When Y2MnAlO6 in P4/mmm is calculated with DFT-LDA, the spin polarisation of the electronic states near the Fermi level is -79.99 %.

Measurements on CoFe (Pm-3m) find an ordered moment of 2.9 μB (for Fe, ordered alloy, neutron diffraction and magnetometer). When CoFe in Pm-3m is calculated with DFT (PBEsol), the spin polarisation of the electronic states near the Fermi level is -64.70 % and the maximum atom-resolved spin moment is 2.682 μB.

When ordered Sr$_{0.5}$Ca$_{0.5}$FeBi$_2$ in P4mm is calculated with rSCAN (remark: not the ground state), the spin polarisation of the electronic states near the Fermi level is -42.45 % and the maximum atom-resolved spin moment is 3.154 μB.

When ordered Sr$_{0.5}$Ca$_{0.5}$RuO$_3$ in P4/mmm (at 12 GPa) is calculated with r2SCAN meta-GGA, the spin polarisation of the electronic states near the Fermi level is -74.89 %.

When CrNb$_3$S$_6$ in P6$_3$22 (+0.5% biaxial strain in the (10-10) plane) is calculated with DFT (PBEsol), the spin polarisation of the electronic states near the Fermi level is 51.75 %, the maximum atom-resolved spin moment is 2.484 μB and the half-trace of the in-plane stress tensor (compression negative) is 0.994 GPa.

We ran DFT-LDA on Cu$_2$ZnSnO$_4$ in P-3m1 (at 8 GPa) and found that its spin polarisation of the electronic states near the Fermi level is -25.24 % and its maximum atom-resolved spin moment is 0.142 μB.

We ran DFT (PBE) on RePtNiGa in F-43m (on the lattice of MnPtNiGa) (remark: doubtful) and found that its spin polarisation of the electronic states near the Fermi level is 12.07 %.

We ran DFT (PBE) on BaYAgCuO$_5$ in P4mm and found that its spin polarisation of the electronic states near the Fermi level is -8.34 % and its maximum atom-resolved spin moment is 0.162 μB.

When Pt$_2$RuNiSi$_4$ in Pm is calculated with DFT (PBEsol), the spin polarisation of the electronic states near the Fermi level is -0.85 % and the maximum atom-resolved spin moment is 0.182 μB.

We ran AM05 on LiPbTiH6 in F-43m (remark: doubtful) and found that its spin polarisation of the electronic states near the Fermi level is 44.66 %.

We ran DFT (PBEsol) on ordered Ba$_{0.5}$Sr$_{0.5}$MnO$_3$ in P4/mmm (on the lattice of BaSrTa2O6) (remark: doubtful) and found that its spin polarisation of the electronic states near the Fermi level is 53.64 %.

We ran DFT (PBE) on cubic perovskite SrRuO$_3$ and found that its spin polarisation of the electronic states near the Fermi level is 4.87 %.

When VMoS$_2$Se$_2$ in P3m1 is calculated with PBE+D3(BJ), the spin polarisation of the electronic states near the Fermi level is -38.43 % and the maximum atom-resolved spin moment is 0.714 μB.

We ran DFT (PBE) on BaSrRuTiO$_6$ in P4$_2$/mmc and found that its spin polarisation of the electronic states near the Fermi level is -3.01 % and its total-energy difference E − E(ordered F-43m) is 6.493 meV atom⁻¹.

We ran DFT (PBEsol) on Li$_6$CoSb$_2$ in P-62m and found that its spin polarisation of the electronic states near the Fermi level is -48.20 % and its maximum atom-resolved spin moment is 1.346 μB.

When RhPt$_2$Pd$_2$Au$_3$ in P2/m is calculated with DFT (PBE) (remark: doubtful: the k-mesh, or the interpolation on it, may be too coarse), the spin polarisation of the electronic states near the Fermi level is -8.33 % and the maximum atom-resolved spin moment is 0.510 μB.

When Fe$_2$Co$_3$Ag$_3$ in P4mm (+1.5% uniaxial strain along [001], other dimensions held) is calculated with r2SCAN+rVV10 (remark: doubtful), the spin polarisation of the electronic states near the Fermi level is -67.78 %.

We ran PBE+D3(BJ) on BiVS4 in P2/m (+0.75% uniaxial strain along [010]) (remark: doubtful) and found that its spin polarisation of the electronic states near the Fermi level is 29.07 %.

We ran r2SCAN+rVV10 on MoTiS$_3$Te in P3m1 (remark: doubtful) and found that its spin polarisation of the electronic states near the Fermi level is 62.49 %.

We ran vdW-DF-cx on MoCoIr in Imma (remark: doubtful: the smearing may have much effect on the result) and found that its spin polarisation of the electronic states near the Fermi level is -25.96 % and its maximum atom-resolved spin moment is 0.727 μB.

We ran DFT (PBE) on TiSi$_2$C$_2$Sn in P3m1 (remark: doubtful) and found that its spin polarisation of the electronic states near the Fermi level is 36.48 %.

We ran DFT (PBE) on ordered Ba$_{0.5}$Ca$_{0.5}$MnBi$_2$ in P4mm (remark: not the ground state) and found that its spin polarisation of the electronic states near the Fermi level is -13.96 % and its maximum atom-resolved spin moment is 3.817 μB.

We ran DFT (PBE) on YBaCuFeO5 in P4mm (-0.5% biaxial strain in the (001) plane) (remark: doubtful) and found that its spin polarisation of the electronic states near the Fermi level is -11.49 % and its half-trace of the in-plane stress tensor (compression negative) is -1.626 GPa.

When ordered FeSe$_{0.5}$Te$_{0.5}$ in P-6m2 is calculated with DFT (PBEsol) (remark: doubtful), the spin polarisation of the electronic states near the Fermi level is -23.36 %.

We ran DFT (PBEsol) on NiFe3N in Pm-3m and found that its spin polarisation of the electronic states near the Fermi level is -44.41 % and its maximum atom-resolved spin moment is 2.271 μB.

When HfNb$_2$VO$_8$ in Cmmm (-0.8% uniaxial strain along [001]) is calculated with optB86b-vdW, the spin polarisation of the electronic states near the Fermi level is 60.13 % and the maximum atom-resolved spin moment is 1.724 μB.

We ran DFT (PBE) on FeIrNi$_2$ in Pmm2 (at 6 GPa) and found that its spin polarisation of the electronic states near the Fermi level is -1.53 % and its maximum atom-resolved spin moment is 2.870 μB.

When Y$_2$MoN$_2$O$_2$ in P-6m2 (at 2.5 GPa) is calculated with PBE+U (remark: doubtful), the spin polarisation of the electronic states near the Fermi level is -33.79 %.

When ZrVN$_2$ in P4/mmm (on the lattice of ZrNbN2) is calculated with DFT (PBEsol) (remark: doubtful), the spin polarisation of the electronic states near the Fermi level is 50.34 % and the maximum atom-resolved spin moment is 1.311 μB.

We ran DFT (PBE) on AgCuCoGe in F-43m (at 10 GPa) (remark: doubtful) and found that its spin polarisation of the electronic states near the Fermi level is -21.15 % and its maximum atom-resolved spin moment is 0.441 μB.

We ran DFT (PBEsol) on lacunar spinel Mo$_4$AlS$_8$ in F-43m (at 1.5 GPa) (remark: doubtful: the smearing may have much effect on the result) and found that its spin polarisation of the electronic states near the Fermi level is -3.93 % and its maximum atom-resolved spin moment is 0.074 μB.

When Hf3V2CN4 in R3m is calculated with AM05, the spin polarisation of the electronic states near the Fermi level is 7.41 % and the maximum atom-resolved spin moment is 0.374 μB.